transition-state theory on r²SCAN+rVV10 (no better than guessing on published processes) predicts that the initial uptake of tricarbonyl(trimethylenemethane)ruthenium after the inhibitor (dimethylamino)trimethylsilane (100 Pa; a full layer wherever it stays) on bare Ru(0001) versus amorphous SiO2 with 4.1 F per nm² (precursor at 10 Pa) (remark: this method missed its lab check on sticking probabilities; first steps on ideal surfaces, not a film's selectivity; one patch of a glass that a learned potential made; the slab has a lower form; this approach missed its lab check on selectivity; uptake on Ru(0001) is rough; uptake on fluorinated SiO2 is rough) has a log10 of the uptake rate on Ru(0001) over that on fluorinated SiO2 (150 °C) of 6.8, a log10 of the uptake rate on Ru(0001) over that on fluorinated SiO2 (250 °C) of 5.1 and a log10 of the uptake rate on Ru(0001) over that on fluorinated SiO2 (350 °C) of 4.0.